According to r2SCAN on HSE06 geometries, Os_Al in wurtzite AlN (charge 0, spin 1/2, about Cs symmetry, nucleus: Al with 4 N at 1.85 to 1.89 Å, 3.26 Å from the atom with the most spin, mean of 2 alike) has a quadrupole coupling eQVzz/h of ²⁷Al of -2.38 MHz and a net spin on the atom (in its Voronoi cell) of 0.019 electrons.

According to HSE06, Ga on Al's site next to Zn on Al's site in alpha-Al2O3 (space group R-3c) (charge 0, spin 1/2, about C1 symmetry, nucleus: Al with 6 O at 1.83 to 1.98 Å, 1.88 Å from the atom with the most spin) (remark: HSE06, which gave the structure, may spread the hole too far) has a quadrupole coupling eQVzz/h of ²⁷Al of -2.39 MHz, a field-gradient asymmetry η of 0.32, a net spin on the atom (in its Voronoi cell) of -0.006 electrons, a net s spin on the atom (in its PAW sphere) of -0.002 electrons, a net p spin on the atom (in its PAW sphere) of -0.004 electrons and a net d spin on the atom (in its PAW sphere) of -0.001 electrons.